DFT results

Crystal & Space group & Case & Method & Remark & Surface energy [J/m2] \\
\hline
(010)-oriented ordered Ta$_{0.5}$Nb$_{1.5}$C surface & No. 31 & d$_{slab}$ = 10.9 Å & SG4 & doubtful: it includes the strain energy of another functional's geometry & 3.6 \\
(11$\bar{2}$0)-oriented ZnAuLa$_2$Si$_2$ surface & No. 187 & d$_{slab}$ = 8.5 Å & r2SCAN+SOC & - & 1.3 \\
(100)-oriented Pd$_2$SrSi$_2$ surface & No. 139 & d$_{slab}$ = 4.3 Å & HSEsol & doubtful: it includes the strain energy of another functional's geometry & 1.1 \\
(010)-oriented cesium selenide surface & No. 43 & d$_{slab}$ = 14.4 Å & HSE06 & doubtful: it includes the strain energy of another functional's geometry & 0.0 \\